When monoclinic Pd5Ru (space group C2/m, monoclinic) (uniaxial strain ∥ [100]: -0.8%) is calculated with DFT (PBEsol), the density of states within about 0.2 eV of the Fermi level is 1.595 states/eV per atom, the energy relative to the unstrained cell is 0.686 meV/atom and the uniaxial stress, positive in tension is -1.910 GPa.

We ran DFT (PBEsol) on monoclinic Pb6SSeTe4 (space group Cm, monoclinic) and found that its formation energy is -0.4 eV per atom.

We ran DFT-LDA on orthorhombic Ba2O5Sc2 (space group Pbam, orthorhombic) (under an applied pressure of 4 GPa) and found that its theoretical band gap is 2.7 eV.

We ran HSE06 hybrid DFT on monoclinic Bi4S7Sn (space group Cm, monoclinic) and found that its lattice constant a is 13.82 Å, its lattice constant b is 4.009 Å, its lattice constant c is 11.79 Å, its density is 6.149 g/cm³, its mean distance to the nearest neighbour is 2.705 Å and its β of the conventional cell is 102.9 °.